Hf3S4Se2, 2D slab, strained -1.5% along both in-plane axes by r2SCAN -> mean distance to the nearest neighbour 2.553 Å, height between the outermost atoms 3.075 Å, shortest distance from S to its first shell of neighbours 2.522 Å, longest distance from S to its first shell of neighbours 2.540 Å
In2O3 in P-3m1, no. 164, same cell size and shape as Gd2O3 by PBEsol -> mean distance to the nearest neighbour 2.286 Å, mean distance from the In site to its 7 nearest neighbours 2.395 Å
TiNbHf2O8 in P-42m, no. 111, +1.5% equibiaxial strain in (001), other strain components zero by PBEsol (remark: doubtful: the cells may be in different spin or electronic states, so their differences needn't come from the stated change) -> mean distance to the nearest neighbour 1.965 Å, shortest distance from Ti to its first shell of neighbours 1.879 Å, longest distance from Ti to its first shell of neighbours 1.879 Å
TaTiC2 in R-3m, no. 166, +1.8% shear deformation between [11-20] and [0001] by PBEsol -> mean distance to the nearest neighbour 2.163 Å, shortest distance from Ti to its first shell of neighbours 2.155 Å, longest distance from Ti to its first shell of neighbours 2.193 Å
TiGe in F-43m, on the lattice of SnGe by PBE -> mean distance to the nearest neighbour 2.693 Å, mean distance from the Ti site to its 4 nearest neighbours 2.693 Å
Zr4S4Te3Se, 2D slab, same cell size and shape as Sn4S4Te3Se by LDA -> mean distance to the nearest neighbour 2.623 Å, height between the outermost atoms 3.185 Å, mean distance from the Zr site to its 6 nearest neighbours 2.678 Å
β-GaSe in P6_3/mmc, no. 194, +1.12% shear deformation between [1-100] and [0001] by PBE+D3(BJ) -> mean distance to the nearest neighbour 2.459 Å, shortest distance from Se to its first shell of neighbours 2.476 Å, longest distance from Se to its first shell of neighbours 2.476 Å
Sr2HfTiO6 in P4mm by PBE (remark: doubtful) -> mean distance to the nearest neighbour 2.128 Å
NbRuO4 in Cmmm, no. 65, +2.25% shear deformation between [001] and [010] by PBE -> mean distance to the nearest neighbour 2.013 Å, shortest distance from O to its first shell of neighbours 2.006 Å, longest distance from O to its first shell of neighbours 2.047 Å
NiPtCo2Si4 in Pm, no. 6, +2.4% strain along [010], no Poisson relaxation by r2SCAN -> mean distance to the nearest neighbour 2.291 Å, shortest distance from Ni to its first shell of neighbours 2.335 Å, longest distance from Ni to its first shell of neighbours 2.855 Å
Mo3TaS8, 2D slab by r2SCAN -> mean distance to the nearest neighbour 2.412 Å, height between the outermost atoms 3.109 Å, lattice constant a 3.237 Å, lattice constant b 11.21 Å, mean distance from the S site to its 3 nearest neighbours 2.421 Å
ZnSnN2 in P-6m2, on the lattice of ZnGeN2 by PBE+D3(BJ) -> mean distance to the nearest neighbour 1.877 Å, mean distance from the Sn site to its 3 nearest neighbours 1.877 Å
Sc2GeSiO7 in Cm, on the lattice of In2GeSiO7 by PBEsol -> mean distance to the nearest neighbour 1.771 Å, mean distance from the Sc site to its 6 nearest neighbours 2.154 Å
Ta2HfC3 in P-3m1, no. 164, -1.5% strain along [1-100], no Poisson relaxation by PBEsol -> mean distance to the nearest neighbour 2.215 Å, shortest distance from Hf to its first shell of neighbours 2.258 Å, longest distance from Hf to its first shell of neighbours 2.275 Å
TiZrBa2O6 in I4mm, no. 107, same cell size and shape as Pb2ZrTiO6 by LDA -> mean distance to the nearest neighbour 2.131 Å, mean distance from the Ba site to its 8 nearest neighbours 2.835 Å
NbTaCN in Cm, no. 8, -3.6% strain along [010], no Poisson relaxation by PBEsol -> mean distance to the nearest neighbour 2.169 Å, shortest distance from C to its first shell of neighbours 2.154 Å, longest distance from C to its first shell of neighbours 2.222 Å
Ta2B in P-3m1, no. 164, same cell size and shape as Ta2C by PBEsol -> mean distance to the nearest neighbour 2.212 Å, mean distance from the B site to its 6 nearest neighbours 2.212 Å
Ni3Cu3Mn2 in P4mm, no. 99, same cell size and shape as Mn2Pt3Ni3 by PBEsol -> mean distance to the nearest neighbour 2.565 Å, mean distance from the Cu site to its 12 nearest neighbours 2.649 Å
Y2ScAlO6 in P4/mmm, on the lattice of La2ScAlO6 by PBE -> mean distance to the nearest neighbour 2.084 Å, mean distance from the Y site to its 12 nearest neighbours 2.794 Å
FePtNi6 in Pmm2, +2% biaxial strain in the (010) plane, other dimensions held by PBEsol -> mean distance to the nearest neighbour 2.493 Å, shortest distance from Ni to its first shell of neighbours 2.464 Å, longest distance from Ni to its first shell of neighbours 2.609 Å
Bi2SnSe4, 2D slab by rev-vdW-DF2 -> mean distance to the nearest neighbour 2.880 Å, height between the outermost atoms 10.89 Å, lattice constant a 4.149 Å, mean distance from the Bi site to its 6 nearest neighbours 2.980 Å
GaInSSe, 2D slab, strained +0.5% along both in-plane axes by r2SCAN -> mean distance to the nearest neighbour 2.507 Å, height between the outermost atoms 4.976 Å, shortest distance from Ga to its first shell of neighbours 2.412 Å, longest distance from Ga to its first shell of neighbours 2.623 Å
PdPt3Ge2Si2 in Pm, no. 6, +1.5% equibiaxial strain in (010), other strain components zero by r2SCAN -> mean distance to the nearest neighbour 2.457 Å, shortest distance from Pt to its first shell of neighbours 2.400 Å, longest distance from Pt to its first shell of neighbours 3.177 Å
HfZrTiSe6, sheet, +0.75% biaxial strain in its plane by PBEsol -> mean distance to the nearest neighbour 2.591 Å, height between the outermost atoms 3.101 Å, shortest distance from Se to its first shell of neighbours 2.572 Å, longest distance from Se to its first shell of neighbours 2.668 Å